Computed values

LAK on r2SCAN geometries predicts that an In atom (bonded to 6 O at 2.08 to 2.30 Å) in amorphous mixed oxide of indium, gallium and zinc in the atomic proportions 4:1:1 (defect-free, quenched sample 7) (remark: such values missed their lab check, which had only other elements; a learned potential made the glass) has a ¹¹⁵In NQCC (C_Q) of 134 MHz.
r2SCAN+rVV10 predicts that the reaction N-H* + Ta(NMe2)5 → N-Ta(NMe2)4* + HNMe2 (first ligand exchange) on TiN(111) capped by a complete NH layer occupying the next N layer's sites (0.93 nm² cell) (remark: not checked against measurements) has an E_ads before reaction (negative = bound) of -0.95 eV, a reaction energy after desorption of the gaseous product, relative to the separated reactants of 0.09 eV, an overall reaction energy at the best site found, separated reactants to separated products of -0.61 eV and a reaction energy from separated reactants to adsorbed products, before desorption of 0.95 eV.